Simulation summary

BaPr2MnS5 (I4/mcm), (102) surface, ending in Pr over S; r2SCAN (remark: 4f levels left out); mean in-plane tensile surface stress 0.3 N/m